Simulation summary

Formula; Space group; Method; Remark; Highest phonon wavenumber at q = 0 (without LO–TO splitting) [1/cm]
Mg₄MnPd₅; P4/mmm; SevenNet-l3i5 (machine-learned potential); "not the ground state; without LO-TO splitting"; 289
CoInTi₂; C2/m; PBEsol; without LO-TO splitting; 300
Pt₂RhRu₅; P3m1; PBEsol; without LO-TO splitting; 279
Hf₂S₈SnZr; C2/m; PET-MAD-S 1.6+D3(BJ) (machine-learned potential); without LO-TO splitting; 343